amorphous InGaZnO4 of low density (5.53 g/cm³), O atom (bonded to 2 In and 1 Zn; 3.20 Å from the defect) at an O vacancy (charge +2; the missing O was bonded to 3 In and 1 Ga; nearest metals Ga at 2.1 Å, In at 2.3 Å, In at 2.6 Å, In at 2.6 Å and Ga at 3.3 Å)
functional: HSE06 on r2SCAN geometries
remark: such values missed their lab check; a learned potential made the glass; includes a lasting rearrangement of the glass
quadrupole coupling C_Q of ¹⁷O: 5.04 MHz